* GeS2 glass, reaction Ge-S + HCl → Ge-Cl + H-S of one molecule with one Ge-S bond, at one 2.27 Å bond picked as typical, with the attacked Ge bonded to 4 S, and the leaving S to 2 Ge at an angle of 82° to the bond, in the product: r2SCAN+rVV10 (remark: a learned potential made the glass) Bader charge of the attacked Ge 1.48 e, Bader charge of the leaving S -0.30 e, Bader charge of the molecule's Cl -0.55 e, Bader charge of the transferred H -0.01 e